Calculated properties

| Formula | Space group | System | Method | Remark | Result | experiment |
|---|---|---|---|---|---|---|
| ordered Mn2Ga0.5Al0.5 | Cmmm, no. 65 | -1.2% (001) biaxial strain | DFT-r2SCAN | - | lowest ω_opt(Γ) (< 0 if imaginary) 205.4 1/cm | - |
| Cu1 Mg3 Zn2 | Cmmm, no. 65 | - | DFT-HSE06 | - | average volume per atom 17 Å³ per atom | - |
| La1 N1 O1 Sr1 | R3m, no. 160 | - | DFT-PBEsol | - | stiffness matrix element C13 63.49 GPa; stiffness matrix element C33 170.7 GPa; stiffness matrix element C44 46.67 GPa; VRH Poisson's ratio 0.287; longitudinal wave speed cL in a polycrystal 5.413 km s⁻¹; vt (polycrystal) 2.960 km s⁻¹ | - |
| Ba1 Ni1 Zn2 | R3m, no. 160 | - | OFR2 | - | enthalpy of formation -0.2 eV atom⁻¹ | - |
| Hf1 O4 Sn1 | Pmn2_1, no. 31 | - | DFT-PBEsol | - | enthalpy of formation -2.5 eV atom⁻¹ | - |
| Ti2MoSi | P42/mmc | - | DFT-r2SCAN | - | theoretical density 6.106 g/cc; mean distance to the closest neighbouring atom 2.521 angstrom; a-axis lattice constant 4.905 angstrom; lattice parameter c 4.968 angstrom; mean Ti-site bond distance (CN = 14) 2.865 angstrom | - |
| Cr2 N1 O1 Sc4 Zr2 | I4/mmm, no. 139 | - | DFT-r2SCAN | - | net magnetic moment μ 0.7 Bohr magnetons per atom | - |
| C1 Si7 | P-4m2, no. 115 | at p = 5 GPa | DFT-r2SCAN | - | D(E) averaged from about 0.2 eV below to about 0.2 eV above EF 0.031 states/eV per atom | - |
| Ca4 Pt1 | Pm-3m, no. 221 | - | vdW-DF3-opt2 | - | lowest ω_opt(Γ) (< 0 if imaginary) 56.30 1/cm | - |
| Nb3W2Mo | P2/m | +0.75% uniaxial strain along [001] | DFT-PBEsol | - | D(E) averaged from about 0.2 eV below to about 0.2 eV above EF 0.595 states/eV per atom; energy difference ΔE with respect to the unstrained lattice 0.691 meV/atom; tension-positive uniaxial stress 1.681 GPa | - |
| Rh2O3(II)-type gallia | - | - | DFT-PBEsol | - | enthalpy of formation -1.9 eV atom⁻¹ | Ga2O3 (β, monoclinic, C2/m): formation enthalpy = -1089.1 kJ/mol, or -2.2576 eV/atom |
| Mo1 Pt1 | Pmma, no. 51 | uniaxially strained by -1% along [001] | LDA (VWN) | - | D(E) averaged from about 0.2 eV below to about 0.2 eV above EF 0.766 states/eV per atom; average vF 3.621 10⁵ m/s | - |
| Au1 H3 K1 | I4/mmm, no. 139 | - | DFT-PBEsol | doubtful | ε(0) 13 | - |
| La1 Na2 Te4 Y1 | P2/m, no. 10 | - | DFT-r2SCAN | - | frequency of the highest optical mode at Γ in the computed cell 177.4 1/cm | - |
| MgAuZn2 | I4/mmm | - | PET-MAD-S 1.6 (machine-learned potential) | - | bulk modulus 80 GPa | - |
| Co1 In3 Ni2 | P4/mmm, no. 123 | - | DFT-HSE06 | - | enthalpy of formation -0.1 eV atom⁻¹ | - |
| Bi1 Ga2 In2 P3 | Cmm2, no. 35 | - | DFT-HSE06 | - | calculated Eg 0.2 eV | - |
| In2AgSn2 | P-3m1 | - | DFT (LDA) | - | D(E) averaged from about 0.2 eV below to about 0.2 eV above EF 0.400 states/eV per atom | - |
| Au2 Cu1 Sn1 | R3m, no. 160 | -1.5% (10-10) biaxial strain | DFT-r2SCAN | - | D(E) averaged from about 0.2 eV below to about 0.2 eV above EF 0.326 states/eV per atom; average vF 9.897 10⁵ m/s; avg. in-plane stress (+ = tension) -0.147 GPa | - |
| rhombohedral elemental bismuth | R-3m, no. 166 | - | DFT-r2SCAN | - | lowest ω_opt(Γ) (< 0 if imaginary) 87.94 1/cm | - |
| Au6 Ca1 Li2 Mg3 | Cmmm, no. 65 | - | MACE-MPA-0 (machine-learned potential) | - | bulk modulus 56 GPa | - |
| ordered Mg1.5Zn0.5SnO3 | Pm, no. 6 | - | r2SCAN+rVV10 | - | average volume per atom 13 Å³ per atom | - |
| Al1 Nb2 | I4/mmm, no. 139 | - | DFT (LDA) | - | D(E) averaged from about 0.2 eV below to about 0.2 eV above EF 1.023 states/eV per atom; average vF 2.987 10⁵ m/s | - |
| Cu2 In1 Y2 | Immm, no. 71 | - | DFT-r2SCAN | - | intrinsic resistivity at 300 K 39 μΩ-cm | - |
| Cl1 Lu1 Mo1 O4 | P-1, no. 2 | +2% (001) biaxial strain | optPBE-vdW | - | average volume per atom 18 Å³ per atom | - |
| ScPt2Zn | I4/mmm | -2.25% uniaxial strain along [100] | LDA (VWN) | - | D(E) averaged from about 0.2 eV below to about 0.2 eV above EF 0.300 states/eV per atom; average vF 7.215 10⁵ m/s | - |
| Mo4Rh3Pt | Cmm2 | - | PET-OMat-S (machine-learned potential) | - | bulk modulus 259 GPa | - |
| ZrTe2Cl2 | C2/m | - | rev-vdW-DF2 | - | D(E) averaged from about 0.4 eV below to about 0.4 eV above EF 0.204 states/eV per atom | - |
| Ag1 Pt1 Zn2 | P4/mmm, no. 123 | - | r2SCAN+SOC | - | D(E) averaged from about 0.2 eV below to about 0.2 eV above EF 0.212 states/eV per atom | - |
| Cu8 Ru1 | I4/mmm, no. 139 | - | DFT-PBEsol | - | D(E) averaged from about 0.2 eV below to about 0.2 eV above EF 0.684 states/eV per atom; modulus of rigidity (Hill average) 54.41 GPa; isotropic Young's modulus in the Voigt–Reuss–Hill (VRH) scheme 148.4 GPa; stiffness matrix element C11 285.7 GPa; stiffness matrix element C12 96.96 GPa; stiffness matrix element C13 165.6 GPa | - |
| Al5 As1 Ga1 P5 | Cm, no. 8 | -1% (001) biaxial strain | SCAN+rVV10 | - | energy difference ΔE with respect to the unstrained lattice 2.319 meV/atom; avg. in-plane stress (+ = tension) -1.943 GPa | - |
| Ca1 O6 Se1 Sn1 | P312, no. 149 | - | DFT-PBEsol | - | average volume per atom 13 Å³ per atom | - |